- ordered Mg₀.₂Zn₀.₈Se (P3m1): r2SCAN with the gap of HSE06, with independent particles maximum principal index of refraction at λ = 1310 nm 2.40
- YSb₃Se₆ (Pmn2₁): r2SCAN with the gap of HSE06, with independent particles maximum principal index of refraction at λ = 1310 nm 3.65
- Y₂ScIrS₆ (P2₁/c): r2SCAN with the gap of HSE06, with independent particles maximum principal index of refraction at λ = 1310 nm 3.05
- Cu4Al4Si7P12Se4 (P-4): r2SCAN with the gap of HSE06, with independent particles maximum principal index of refraction at λ = 1310 nm 3.06
- YSbSe₃ (Pnma): r2SCAN with the gap of HSE06, with independent particles maximum principal index of refraction at λ = 1310 nm 3.58
- CuGaAl₄Se₈ (P4̄2m): r2SCAN with the gap of HSE06, with independent particles maximum principal index of refraction at λ = 1310 nm 2.50
- YCu₃S₃ (R3̄): r2SCAN with the gap of HSE06, with independent particles maximum principal index of refraction at λ = 1310 nm 2.96